Calculated properties

r2SCAN+rVV10 run on SmAuSb2 (P4/nmm, No. 129) (remark: 4f levels left out) finished: calculated energy gap = 0.00 eV
r2SCAN meta-GGA run on Ba2IrTaO6 (Fm-3m) finished: calculated energy gap = 1.92 eV
HSE06 hybrid DFT run on Pd2CrSe6 (C2/m, No. 12) finished: calculated energy gap = 0.00 eV
HSE06 hybrid DFT run on K2BaCaSb2 (Pmc21) finished: calculated energy gap = 1.78 eV
r2SCAN meta-GGA run on Ca4LaAg2 (P21/m) finished: calculated energy gap = 0.00 eV
HSE06 hybrid DFT run on K2NaNpBr8 (P2/m) finished: calculated energy gap = 2.07 eV
HSE06 hybrid DFT run on AlTeBr (C2/m, No. 12) finished: calculated energy gap = 2.91 eV
r2SCAN+rVV10 run on CsAsH (C2/m, No. 12) finished: calculated energy gap = 0.82 eV
HSE06 hybrid DFT run on EuCoOSe (P6_3mc, No. 186) finished: calculated energy gap = 0.79 eV
r2SCAN+rVV10 run on BaAg2AuBr8 (P-1, No. 2) finished: calculated energy gap = 0.00 eV
HSE06 hybrid DFT run on C12H11BrO4 (P-1, No. 2) finished: calculated energy gap = 2.77 eV
r2SCAN+rVV10 run on Hf3Po2 (I4/mmm) finished: calculated energy gap = 0.00 eV
HSE06 hybrid DFT run on Ba3InAs3 (Cmce) finished: calculated energy gap = 1.09 eV
HSE06 hybrid DFT run on SrAu6In4 (P-6, No. 174) finished: calculated energy gap = 0.00 eV
HSE06 hybrid DFT run on Na3Sc2(BO3)3 (R-3c, No. 167) finished: calculated energy gap = 5.39 eV
HSE06 hybrid DFT run on RbMg2TlBi2 (P4mm) finished: calculated energy gap = 0.67 eV